First-principles data

orthorhombic BaSrSi4 [C2221, #20] / r²SCAN / D_calc 3.827 g/cm^3 / average nearest-neighbor distance ⟨dNN⟩ 2.708 Å / unit cell dimension a 9.357 Å / cell length b 9.429 Å / c lattice constant 6.636 Å / mean nearest-neighbour (NN) distance of barium for a coordination number of 8 3.371 Å
orthorhombic TiCrRu4Ir2 [Cmmm, #65] / r²SCAN / D_calc 13.48 g/cm^3 / average nearest-neighbor distance ⟨dNN⟩ 2.640 Å / unit cell dimension a 7.594 Å / cell length b 7.645 Å / c lattice constant 3.770 Å / mean nearest-neighbour (NN) distance of iridium for a coordination number of 12 2.685 Å
Cs2Pd2PtSe4 [Fmmm] / r²SCAN / D_calc 6.157 g/cm^3 / average nearest-neighbor distance ⟨dNN⟩ 2.768 Å / unit cell dimension a 6.519 Å / cell length b 11.37 Å / c lattice constant 14.41 Å / mean nearest-neighbour (NN) distance of platinum for a coordination number of 4 2.468 Å
rhombohedral LaBiGa2O6 [R3, #146] / HSE / D_calc 8.172 g/cm^3 / average nearest-neighbor distance ⟨dNN⟩ 2.038 Å / unit cell dimension a 5.522 Å / c lattice constant 13.47 Å / average Ga-site bond length (6 nearest neighbors) 1.988 Å
rhombohedral Be3CdZn3Te7 [R3m, #160] / r²SCAN / D_calc 5.418 g/cm^3 / average nearest-neighbor distance ⟨dNN⟩ 2.541 Å / unit cell dimension a 4.223 Å / c lattice constant 73.16 Å / mean distance between the Te site and its first-shell neighbors 2.581 Å
B6As [R-3m] / r²SCAN / D_calc 3.590 g/cm^3 / average nearest-neighbor distance ⟨dNN⟩ 1.786 Å / unit cell dimension a 6.136 Å / c lattice constant 11.90 Å / mean nearest-neighbour (NN) distance of arsenic for a coordination number of 3 1.998 Å [measured: density = 3.58 g/cm³ (rhombohedral), a = 6.142, c = 11.892 Å (hexagonal)]
Be2ZnAs2 [P3m1] / GGA-PBEsol / D_calc 4.524 g/cm^3 / average nearest-neighbor distance ⟨dNN⟩ 2.230 Å / unit cell dimension a 3.779 Å / c lattice constant 6.923 Å / mean distance between the Be site and its first-shell neighbors 2.617 Å
orthorhombic Sc3Ir3Co3AlIn2 [Imm2, #44] / r²SCAN / D_calc 10.44 g/cm^3 / average nearest-neighbor distance ⟨dNN⟩ 2.644 Å / unit cell dimension a 4.406 Å / cell length b 13.22 Å / c lattice constant 6.250 Å / mean nearest-neighbour (NN) distance of aluminum for a coordination number of 8 2.622 Å
trigonal TiAgAl3 [P3m1, #156] / r²SCAN / D_calc 4.357 g/cm^3 / average nearest-neighbor distance ⟨dNN⟩ 2.631 Å / unit cell dimension a 4.339 Å / c lattice constant 5.533 Å / average Ag-site bond length (11 nearest neighbors) 2.782 Å
Nb3VAu4 [I4/mmm] / r²SCAN / D_calc 13.61 g/cm^3 / average nearest-neighbor distance ⟨dNN⟩ 2.860 Å / unit cell dimension a 5.720 Å / c lattice constant 8.335 Å / mean nearest-neighbour (NN) distance of niobium for a coordination number of 12 2.889 Å / mean nearest-neighbour (NN) distance of vanadium for a coordination number of 12 2.889 Å
tetragonal NbTiSi [I4/mmm, #139] / r²SCAN / D_calc 5.936 g/cm^3 / average nearest-neighbor distance ⟨dNN⟩ 2.620 Å / unit cell dimension a 3.624 Å / c lattice constant 14.38 Å / average Nb-site bond length (5 nearest neighbors) 2.652 Å
orthorhombic Pt2PdGa [Fmmm, #69] / r²SCAN / D_calc 15.80 g/cm^3 / average nearest-neighbor distance ⟨dNN⟩ 2.581 Å / unit cell dimension a 7.638 Å / cell length b 7.793 Å / c lattice constant 7.997 Å / average Ga-site bond length (12 nearest neighbors) 2.770 Å
zinc-blende BeS [F-43m] / GGA-PBEsol / D_calc 2.406 g/cm^3 / average nearest-neighbor distance ⟨dNN⟩ 2.096 Å / unit cell dimension a 4.840 Å / average Be-site bond length (4 nearest neighbors) 2.096 Å [measured: density = 2.36 g/cm³ (cubic, 298 K), a = 4.862 Å (zinc blende)]
cubic Cs3NaTe [Pm-3m, #221] / HSE / D_calc 2.226 g/cm^3 / average nearest-neighbor distance ⟨dNN⟩ 4.021 Å / unit cell dimension a 7.427 Å / average Te-site bond length (6 nearest neighbors) 3.714 Å
monoclinic As4O5 [P21/m, #11] / rVV10 / D_calc 4.022 g/cm^3 / average nearest-neighbor distance ⟨dNN⟩ 1.852 Å / unit cell dimension a 6.158 Å / cell length b 7.246 Å / c lattice constant 7.098 Å / lattice parameter β (conventional cell) 98.11 degrees
cubic Ti6Al2C [Fm-3m, #225] / r²SCAN / D_calc 4.212 g/cm^3 / average nearest-neighbor distance ⟨dNN⟩ 2.278 Å / unit cell dimension a 8.227 Å / average C-site bond length (6 nearest neighbors) 2.097 Å
monoclinic RhAlI6 [C2, #5] / HSE06+D3 / D_calc 5.290 g/cm^3 / average nearest-neighbor distance ⟨dNN⟩ 2.669 Å / unit cell dimension a 6.873 Å / cell length b 11.90 Å / c lattice constant 7.175 Å / lattice parameter β (conventional cell) 107.4 degrees
cubic LaAlF6 [Fm-3m, #225] / r²SCAN / D_calc 3.275 g/cm^3 / average nearest-neighbor distance ⟨dNN⟩ 1.873 Å / unit cell dimension a 8.280 Å / average La-site bond length (6 nearest neighbors) 2.332 Å
monoclinic AgCuGa2Te3S [Cm, #8] / r²SCAN / D_calc 5.697 g/cm^3 / average nearest-neighbor distance ⟨dNN⟩ 2.439 Å / unit cell dimension a 8.451 Å / cell length b 8.274 Å / c lattice constant 7.326 Å / lattice parameter β (conventional cell) 124.3 degrees
orthorhombic Cr3Fe3Ir2N2 [Fmmm, #69] / r²SCAN (remark: doubtful: the run may have ended in a false, metastable or unconverged electronic or spin state) / D_calc 10.35 g/cm^3 / average nearest-neighbor distance ⟨dNN⟩ 2.102 Å / unit cell dimension a 7.694 Å / cell length b 7.835 Å / c lattice constant 7.835 Å / mean nearest-neighbour (NN) distance of chromium for a coordination number of 2 1.937 Å
rhombohedral NaH (sodium hydride) [R3m, #160] / r²SCAN / D_calc 1.430 g/cm^3 / average nearest-neighbor distance ⟨dNN⟩ 2.390 Å / unit cell dimension a 3.327 Å / c lattice constant 17.45 Å / average Na-site bond length (6 nearest neighbors) 2.409 Å [measured: NaH (Fm-3m): density = 1.363 g/cm³ (X-ray density)]
trigonal Hf2SnPtS8 [P3m1, #156] / r2SCAN+rVV10 / D_calc 5.934 g/cm^3 / average nearest-neighbor distance ⟨dNN⟩ 2.510 Å / unit cell dimension a 3.613 Å / c lattice constant 22.95 Å / average Hf-site bond length (6 nearest neighbors) 2.538 Å
rhombohedral CsTlO2 [R3m, #160] / r²SCAN / D_calc 8.281 g/cm^3 / average nearest-neighbor distance ⟨dNN⟩ 2.508 Å / unit cell dimension a 3.540 Å / c lattice constant 20.46 Å / average Cs-site bond length (6 nearest neighbors) 3.035 Å
tetragonal Zr5Co [P4/mmm, #123] / r²SCAN / D_calc 6.885 g/cm^3 / average nearest-neighbor distance ⟨dNN⟩ 2.962 Å / unit cell dimension a 3.219 Å / c lattice constant 11.99 Å / mean distance between the Zr site and its first-shell neighbors 3.136 Å
orthorhombic SnTeSe [Pmn21, #31] / r²SCAN / D_calc 5.645 g/cm^3 / average nearest-neighbor distance ⟨dNN⟩ 2.705 Å / unit cell dimension a 4.385 Å / cell length b 6.429 Å / c lattice constant 6.789 Å / average Sn-site bond length (6 nearest neighbors) 3.079 Å
tetragonal CsNaLiTaS4 [I-4, #82] / HSE / D_calc 3.489 g/cm^3 / average nearest-neighbor distance ⟨dNN⟩ 2.535 Å / unit cell dimension a 7.045 Å / c lattice constant 9.055 Å / mean nearest-neighbour (NN) distance of sodium for a coordination number of 4 2.911 Å / mean nearest-neighbour (NN) distance of lithium for a coordination number of 4 2.567 Å
trigonal SrLaZn2Ga2 [P-3m1, #164] / r²SCAN / D_calc 5.701 g/cm^3 / average nearest-neighbor distance ⟨dNN⟩ 2.860 Å / unit cell dimension a 4.564 Å / c lattice constant 8.021 Å / average La-site bond length (12 nearest neighbors) 3.177 Å
tetragonal Cs2HfCl4Br2 [I4/mmm, #139] / HSE / D_calc 3.878 g/cm^3 / average nearest-neighbor distance ⟨dNN⟩ 2.800 Å / unit cell dimension a 7.698 Å / c lattice constant 10.78 Å / mean nearest-neighbour (NN) distance of cesium for a coordination number of 12 3.843 Å
orthorhombic Hg3PbS3Te [Pmn21, #31] / r²SCAN / D_calc 7.530 g/cm^3 / average nearest-neighbor distance ⟨dNN⟩ 2.555 Å / unit cell dimension a 8.703 Å / cell length b 7.533 Å / c lattice constant 6.949 Å / average Pb-site bond length (4 nearest neighbors) 2.924 Å
hexagonal Mo3N [P6322, #182] / r²SCAN / D_calc 9.545 g/cm^3 / average nearest-neighbor distance ⟨dNN⟩ 2.078 Å / unit cell dimension a 5.058 Å / c lattice constant 4.740 Å / average Mo-site bond length (2 nearest neighbors) 2.078 Å
tetragonal Y4Zr4Pb3Sb [I4mm, #107] / r²SCAN / D_calc 7.614 g/cm^3 / average nearest-neighbor distance ⟨dNN⟩ 3.126 Å / unit cell dimension a 6.213 Å / c lattice constant 16.54 Å / mean nearest-neighbour (NN) distance of lead for a coordination number of 9 3.159 Å / mean nearest-neighbour (NN) distance of antimony for a coordination number of 9 3.144 Å
cubic MgZrIrMn [F-43m, #216] / r²SCAN / D_calc 8.821 g/cm^3 / average nearest-neighbor distance ⟨dNN⟩ 2.809 Å / unit cell dimension a 6.488 Å / average Mn-site bond length (8 nearest neighbors) 2.809 Å